DFT results

Formula & Space group & Functional & Result \\
\hline
molybdenum manganese gallium nitride Mo$_2$MnGaN & P4/mmm, tetragonal & r²SCAN & mean Bader charge (Mo) 0.60 e; mean Bader charge (Mn) 0.71 e; mean Bader charge (Ga) -0.27 e; mean Bader charge (N) -1.63 e \\
lanthanum gold telluride LaAuTe$_2$ & Pm, monoclinic & r2SCAN+rVV10 & mean Bader charge (La) 1.72 e; mean Bader charge (Au) -0.58 e; mean Bader charge (Te) -0.57 e \\
strontium bismuth oxide Sr$_4$Bi$_6$O$_{19}$ & I23, cubic & r²SCAN & mean Bader charge (Sr) 1.68 e; mean Bader charge (Bi) 2.60 e; mean Bader charge (O) -1.17 e \\
rubidium zinc chloride & Pnma, orthorhombic & r2SCAN+rVV10 & mean Bader charge (Rb) 0.88 e; mean Bader charge (Zn) 1.15 e; mean Bader charge (Cl) -0.73 e \\
Y2ScGe2 & Immm & r²SCAN & mean Bader charge (Y) 1.47 e; mean Bader charge (Sc) 1.00 e; mean Bader charge (Ge) -1.97 e \\
LiYSiO4 & Pnma & r²SCAN & mean Bader charge (Li) 0.91 e; mean Bader charge (Y) 2.30 e; mean Bader charge (Si) 3.30 e; mean Bader charge (O) -1.63 e \\
cesium gold chloride Cs$_8$AuCl$_3$ & C2/m, monoclinic & r2SCAN+rVV10 & mean Bader charge (Cs) 0.56 e; mean Bader charge (Au) -1.00 e; mean Bader charge (Cl) -0.89 e \\
SrTeSe2 & Cmc21 & r2SCAN+rVV10 & mean Bader charge (Sr) 1.51 e; mean Bader charge (Te) 0.19 e; mean Bader charge (Se) -0.85 e \\
LaMnPoO6 & C2/c & r2SCAN+U & mean Bader charge (La) 2.30 e; mean Bader charge (Mn) 1.85 e; mean Bader charge (Po) 2.99 e; mean Bader charge (O) -1.19 e \\
intermetallic Ba$_3$Ga$_2$Pb$_2$ & Immm, orthorhombic & r²SCAN & mean Bader charge (Ba) 1.20 e; mean Bader charge (Ga) -0.54 e; mean Bader charge (Pb) -1.26 e \\
K2HgIn2I6 & P-1 & r2SCAN+rVV10 & mean Bader charge (K) 0.85 e; mean Bader charge (Hg) -0.05 e; mean Bader charge (In) 0.91 e; mean Bader charge (I) -0.58 e \\
cesium manganese americium selenide CsMnAmSe$_3$ & Cmcm, orthorhombic & r2SCAN+rVV10 & mean Bader charge (Cs) 0.81 e; mean Bader charge (Mn) 1.03 e; mean Bader charge (Am) 1.64 e; mean Bader charge (Se) -1.16 e \\
intermetallic BaSrAu$_2$ & Amm2, orthorhombic & r²SCAN & mean Bader charge (Ba) 1.21 e; mean Bader charge (Sr) 1.35 e; mean Bader charge (Au) -1.28 e \\
FeRh15Ir4 & P4/mmm & r²SCAN & mean Bader charge (Fe) 0.76 e; mean Bader charge (Rh) -0.01 e; mean Bader charge (Ir) -0.17 e \\
intermetallic SrCa$_3$Au$_2$ & Pmc2$_1$, orthorhombic & r²SCAN & mean Bader charge (Sr) 1.25 e; mean Bader charge (Ca) 1.26 e; mean Bader charge (Au) -2.52 e \\
intermetallic Y$_6$ZnGa$_2$ & Immm, orthorhombic & r²SCAN & mean Bader charge (Y) 1.10 e; mean Bader charge (Zn) -2.36 e; mean Bader charge (Ga) -2.12 e \\